| Compound | Symmetry | Case | Method | Result |
|---|---|---|---|---|
| Cs2 Cu1 Nb1 Te4 | C2 | - | r²SCAN | volume 40.8 Å³/atom |
| Li1 P15 Si9 W4 | P3̄m1 | spin-paired calculation | r²SCAN+rVV10 | density 4.50 g/cm³; cohesive energy 4.83 eV/atom |
| As1 Ni1 Sc2 | Cmcm | - | r²SCAN | bulk modulus 83 GPa |
| Cd1 Hg1 Pd4 Y1 | Cmmm | - | LDA | bulk modulus 153 GPa |
| SiSe2 | I-42d | B on Si's site | the study of a defect (r²SCAN, against HSE06's band edges, with one trapped carrier's self-interaction removed) | dopant's formation energy in mid-gap 0.50 eV |
| BaHg3ZnTe5 | P212121 | - | r²SCAN+rVV10 | shear modulus 14 GPa; Young's modulus 36 GPa |
| C3 N1 Nb2 Sc1 Ti1 | P4/nmm | (001)-oriented surface, slab: large | RPBE | adsorption energy of O by RPBE 1.36 eV |
| Ni1 Pt1 Te2 | R3m | - | r²SCAN+rVV10 | bulk modulus 64 GPa |